Computed values

A surface C atom (bonded to 3 C, and to Hf of the adsorbate; 0.1 Å above the adsorbate-free surface's top heavy atom) beside the adsorbed product of the step C-H* + HfCl4 → C-HfCl3* + HCl on monolayer-H-terminated diamond(111) (one H per top C) (coverage 1.14 per nm²) was studied in r2SCAN on r2SCAN+rVV10 geometries (remark: the product may have lower forms), where its Bader atomic charge q(C) in the electronic ground state equals -0.43 e and its Bader atomic charge q(C) in the core-hole final state, hole charge counted equals -1.13 e. Within r2SCAN on r2SCAN+rVV10 geometries, a C atom (bonded to H, 2 C and Mo; C-C 1.47 to 1.48 Å, C-Mo 2.23 Å) of intact adsorbed Mo(C6H6)2 on bare Ru(0001) (coverage 0.99 per nm²) (remark: partly dissociated, with a bond stretched by over 18%; at best metastable, as a reacted form is lower) is found to have a Bader atomic charge q(C) in the electronic ground state of -0.19 e, a Bader atomic charge q(C) in the core-hole final state, hole charge counted of -1.14 e and a change in adsorbate Bader electron population from the ground state to the core-hole state (overestimates electron transfer) of 0.92. Within r2SCAN on r2SCAN+rVV10 geometries, a C atom (bonded to 3 H and O; C-O 1.47 Å; one of 2 alike) of intact adsorbed SiPh(OMe)3 on amorphous Al2O3 with 7.2 OH per nm² (coverage 0.45 per nm²) (remark: one small patch, and a learned potential made the glass; the surface is metastable, as it has a lower form) is found to have a Bader atomic charge q(C) in the electronic ground state of 0.43 e, a Bader atomic charge q(C) in the core-hole final state, hole charge counted of -0.60 e and a change in adsorbate Bader electron population from the ground state to the core-hole state (overestimates electron transfer) of 0.09. A C atom (bonded to 3 H and O) of intact adsorbed MeOH on hydroxylated monoclinic HfO2(-111), with 2.3 terminal OH, 2.3 bridging OH and 2.3 H2O per nm² (coverage 0.76 per nm²) was studied in r2SCAN on r2SCAN+rVV10 geometries, where its Bader atomic charge q(C) in the electronic ground state equals 0.48 e, its Bader atomic charge q(C) in the core-hole final state, hole charge counted equals -0.58 e and its change in adsorbate Bader electron population from the ground state to the core-hole state (overestimates electron transfer) equals 0.14. A C atom (in C6H20AlN3; bonded to 3 H and N; C-N 1.48 Å; one of 5 alike) of reacted Al(NMe2)3 (turned into C6H20AlN3 (with H2 from the slab, on O)) on α-quartz SiO2(0001) with a geminal silanol density of 9.7 nm⁻² (coverage 0.70 per nm²) was studied in r2SCAN on r2SCAN+rVV10 geometries (remark: other products may be lower), where its Bader atomic charge q(C) in the electronic ground state equals 0.32 e, its Bader atomic charge q(C) in the core-hole final state, hole charge counted equals -0.78 e, its change in adsorbate Bader electron population from the ground state to the core-hole state (overestimates electron transfer) equals 0.08 and its difference between the highest and lowest initial-state C 1s shifts of like atoms equals 0.94 eV. Within r2SCAN on r2SCAN+rVV10 geometries, a C atom (in CH6AlN2; bonded to 3 H and Al) of the adsorbed product of the step N-AlMe2* + N2H4 → N-AlMe(NHNH2)* + CH4 (earlier: AlMe3 monomer binds at N-H and loses Me as CH4) on AlN (10-10) face with all top aluminum sites singly occupied by NH2 and all top nitrogen sites singly occupied by hydrogen (coverage 1.08 per nm²) (remark: the product may have lower forms) is found to have a Bader atomic charge q(C) in the electronic ground state of -0.65 e, a Bader atomic charge q(C) in the core-hole final state, hole charge counted of -1.32 e and a change in adsorbate Bader electron population from the ground state to the core-hole state (overestimates electron transfer) of 0.14. A C atom (bonded to 3 H and C; one of 3 alike) of intact adsorbed GaEt3 on clean, distorted cubic TaN(100) surface (coverage 0.65 per nm²) was studied in r2SCAN on r2SCAN+rVV10 geometries (remark: the thin slab distorts; the surface is metastable, as it has a lower form), where its Bader atomic charge q(C) in the electronic ground state equals -0.04 e, its Bader atomic charge q(C) in the core-hole final state, hole charge counted equals -1.10 e, its change in adsorbate Bader electron population from the ground state to the core-hole state (overestimates electron transfer) equals 0.37 and its difference between the highest and lowest initial-state C 1s shifts of like atoms equals 0.48 eV. Within r2SCAN on r2SCAN+rVV10 geometries, a C atom (in C6H14N; bonded to 3 H and C; one of 4 alike) of the adsorbed product of the step SiH3* → SiH2* + H* (earlier: SiH3(NiPr2) dissociates at its bond to NiPr2) on pristine (101) facet of anatase TiO2 (coverage 0.86 per nm²) (remark: the product may have lower forms) is found to have a Bader atomic charge q(C) in the electronic ground state of 0.05 e, a Bader atomic charge q(C) in the core-hole final state, hole charge counted of -1.11 e, a change in adsorbate Bader electron population from the ground state to the core-hole state (overestimates electron transfer) of 0.21 and a difference between the highest and lowest initial-state C 1s shifts of like atoms of 0.50 eV. A C atom (in C4H10N; bonded to 3 H and C; C-C 1.51 Å) of reacted Hf(NEt2)4 (split into C12H30HfN3 (on O) and C4H10N (on Mo)) on Mo(110), with half a layer of O in threefold hollows (2×1) (coverage 0.55 per nm²) was studied in r2SCAN on r2SCAN+rVV10 geometries (remark: other products may be lower), where its Bader atomic charge q(C) in the electronic ground state equals 0.02 e, its Bader atomic charge q(C) in the core-hole final state, hole charge counted equals -1.12 e and its change in adsorbate Bader electron population from the ground state to the core-hole state (overestimates electron transfer) equals 0.45. A C atom (bonded to H, 2 C and Ru; one of 7 alike) of intact adsorbed Ru(EtCp)2 on (-111)-oriented monoclinic ZrO2 after surface hydroxylation (4.5 × 10¹⁴ OH/cm² in bridging sites) (coverage 0.75 per nm²) was studied in r2SCAN on r2SCAN+rVV10 geometries, where its Bader atomic charge q(C) in the electronic ground state equals -0.10 e, its Bader atomic charge q(C) in the core-hole final state, hole charge counted equals -1.20 e, its change in adsorbate Bader electron population from the ground state to the core-hole state (overestimates electron transfer) equals 0.07 and its difference between the highest and lowest initial-state C 1s shifts of like atoms equals 0.10 eV. A C atom (in C2H5; bonded to 3 H and C) of reacted ZnEt2 (split into C2H5Zn (on C and Si) and C2H5 (on Si)) on bare 4H-SiC(11-20) (coverage 0.93 per nm²) was studied in r2SCAN on r2SCAN+rVV10 geometries (remark: other products may be lower), where its Bader atomic charge q(C) in the electronic ground state equals 0.01 e, its Bader atomic charge q(C) in the core-hole final state, hole charge counted equals -1.09 e and its change in adsorbate Bader electron population from the ground state to the core-hole state (overestimates electron transfer) equals 0.25. A C atom (in C2H5; bonded to 3 H and C) of the adsorbed product of the step ZnEt2 → ZnEt* + Et* on W(110)-(2×1)-O (θ = 1/2, 3-fold hollow sites) (coverage 0.88 per nm²) was studied in r2SCAN on r2SCAN+rVV10 geometries (remark: the product may have lower forms), where its Bader atomic charge q(C) in the electronic ground state equals -0.01 e, its Bader atomic charge q(C) in the core-hole final state, hole charge counted equals -1.12 e and its change in adsorbate Bader electron population from the ground state to the core-hole state (overestimates electron transfer) equals 0.48. A C atom (in C12H33N4Zr; bonded to 3 H and C; one of 4 alike) of reacted Zr(NEtMe)4 (turned into C12H33N4Zr (with H from the slab, on Ga and O)) on amorphous InGaZnO4 with 6.9 OH groups/nm² (coverage 0.43 per nm²) was studied in r2SCAN on r2SCAN+rVV10 geometries (remark: one small patch, and a learned potential made the glass; the surface is metastable, as it has a lower form; other products may be lower), where its Bader atomic charge q(C) in the electronic ground state equals 0.00 e, its Bader atomic charge q(C) in the core-hole final state, hole charge counted equals -1.08 e, its change in adsorbate Bader electron population from the ground state to the core-hole state (overestimates electron transfer) equals 0.12 and its difference between the highest and lowest initial-state C 1s shifts of like atoms equals 0.26 eV. A C atom (in C2H5Zn; bonded to 2 H, C and Zn) of the adsorbed product of the step S-H* + ZnEt2 → S-ZnEt* + C2H6 on Ge(100)-(2×1), with one SH and one H on each dimer, and every SH on the same side of the row (coverage 0.78 per nm²) was studied in r2SCAN on r2SCAN+rVV10 geometries (remark: the product may have lower forms), where its Bader atomic charge q(C) in the electronic ground state equals -0.25 e, its Bader atomic charge q(C) in the core-hole final state, hole charge counted equals -1.12 e and its change in adsorbate Bader electron population from the ground state to the core-hole state (overestimates electron transfer) equals 0.25. an extra C atom in amorphous Ti47N33O20 (in one cell, at the highest saddle of the easiest endless path, with nearby atoms N 1.83, Ti 1.95, Ti 1.96, Ti 2.11, Ti 2.13 Å away) was studied in r2SCAN (remark: a learned potential made the glass), where its q_Bader(C) equals -1.21 e, its approximate partial volume of C equals 10.9 Å³ and its greatest distance moved by a host atom (one of the oxygen atoms) equals 1.38 Å. A C atom (in CH3; bonded to 3 H, and to Si and Co of the surface) of reacted InMe3 (split into CH3In (on Co and Si), CH3 (on Co and Si) and CH3 (on Si)) on clean CoSi2(111) with the surface stacking sequence Si/Co/Si (coverage 0.91 per nm²) was studied in r2SCAN on r2SCAN+rVV10 geometries (remark: other products may be lower), where its Bader atomic charge q(C) in the electronic ground state equals -0.78 e, its Bader atomic charge q(C) in the core-hole final state, hole charge counted equals -1.39 e and its change in adsorbate Bader electron population from the ground state to the core-hole state (overestimates electron transfer) equals 0.54. Within r2SCAN on r2SCAN+rVV10 geometries, a C atom (bonded to 3 H and O; one of 3 alike) of intact adsorbed PO(OMe)3 on clean Cu(111) (coverage 1.14 per nm²) is found to have a Bader atomic charge q(C) in the electronic ground state of 0.40 e. A C atom (in C4O4W; bonded to O and W, and to 3 Ta of the surface; C-O 1.43 Å, C-W 2.15 Å, C-surface Ta 2.21 to 2.45 Å) of the adsorbed product of the step W(CO)5* → W(CO)4* + CO* (earlier: W(CO)6 dissociates at its bond to CO) on clean Ta(110) (coverage 0.81 per nm²) was studied in r2SCAN on r2SCAN+rVV10 geometries (remark: the product may have lower forms), where its Bader atomic charge q(C) in the electronic ground state equals -0.58 e, its Bader atomic charge q(C) in the core-hole final state, hole charge counted equals -0.89 e and its change in adsorbate Bader electron population from the ground state to the core-hole state (overestimates electron transfer) equals 0.96. A C atom (in a molecule with no bond to the surface; bonded to 3 H and N; one of 2 alike) of intact adsorbed SiMe3(NMe2) on amorphous Si3N4 surface with 4.3 NH2 and 4.3 NH groups per nm² (coverage 0.86 per nm²) was studied in r2SCAN on r2SCAN+rVV10 geometries (remark: one small patch, and a learned potential made the glass; the surface is metastable, as it has a lower form), where its Bader atomic charge q(C) in the electronic ground state equals 0.31 e, its Bader atomic charge q(C) in the core-hole final state, hole charge counted equals -0.75 e, its change in adsorbate Bader electron population from the ground state to the core-hole state (overestimates electron transfer) equals 0.07 and its difference between the highest and lowest initial-state C 1s shifts of like atoms equals 0.14 eV. Within r2SCAN on r2SCAN+rVV10 geometries, a C atom (bonded to H and 2 C) of intact adsorbed Pt(MeCp)Me3 on clean Si(100)-p(2×2) surface with asymmetric dimers (coverage 0.85 per nm²) (remark: partly dissociated, with a bond stretched by over 18%; at best metastable, as a reacted form is lower) is found to have a Bader atomic charge q(C) in the electronic ground state of -0.13 e, a Bader atomic charge q(C) in the core-hole final state, hole charge counted of -1.22 e and a change in adsorbate Bader electron population from the ground state to the core-hole state (overestimates electron transfer) of 0.24. A C atom (in C5H5Co; bonded to H, 2 C and Co; one of 5 alike) of the adsorbed product of the step Co(C5H5)(CO)* → Co(C5H5)* + CO* (earlier: CoCp(CO)2 dissociates at its bond to CO) on clean Pt(111) (coverage 0.94 per nm²) was studied in r2SCAN on r2SCAN+rVV10 geometries (remark: the program warned about the relaxation's electronic state; the product may have lower forms), where its Bader atomic charge q(C) in the electronic ground state equals -0.12 e, its Bader atomic charge q(C) in the core-hole final state, hole charge counted equals -1.23 e, its change in adsorbate Bader electron population from the ground state to the core-hole state (overestimates electron transfer) equals 0.85 and its difference between the highest and lowest initial-state C 1s shifts of like atoms equals 0.10 eV. A C atom (in C4H13N2Si; bonded to 3 H and N; one of 4 alike) of the adsorbed product of the step O-H* + SiH(NMe2)3 → O-SiH(NMe2)2* + HNMe2 on hydroxylated wurtzite ZnO(0001) (5.6 bridging OH/nm²) (coverage 0.92 per nm²) was studied in r2SCAN on r2SCAN+rVV10 geometries (remark: the slab has an unscreened polarization field; the product may have lower forms), where its Bader atomic charge q(C) in the electronic ground state equals 0.33 e, its Bader atomic charge q(C) in the core-hole final state, hole charge counted equals -0.77 e, its change in adsorbate Bader electron population from the ground state to the core-hole state (overestimates electron transfer) equals 0.11 and its difference between the highest and lowest initial-state C 1s shifts of like atoms equals 0.10 eV. Within r2SCAN on r2SCAN+rVV10 geometries, a C atom (in C12H33HfN4; bonded to 3 H and N; C-N 1.48 Å) of reacted Hf(NEtMe)4 (turned into C12H33HfN4 (with H from the slab, on O)) on hydroxylated bixbyite In2O3(111) surface with 3.4 bridging OH groups per nm² (coverage 0.56 per nm²) (remark: other products may be lower) is found to have a Bader atomic charge q(C) in the electronic ground state of 0.28 e, a Bader atomic charge q(C) in the core-hole final state, hole charge counted of -0.81 e and a change in adsorbate Bader electron population from the ground state to the core-hole state (overestimates electron transfer) of 0.11. Within r2SCAN on r2SCAN+rVV10 geometries, a C atom (in CHO2; bonded to H and 2 O) of reacted HCOOH (split into CHO2 (on Ga) and H (on N)) on clean GaN(10-10) (coverage 1.01 per nm²) (remark: other products may be lower) is found to have a Bader atomic charge q(C) in the electronic ground state of 1.66 e.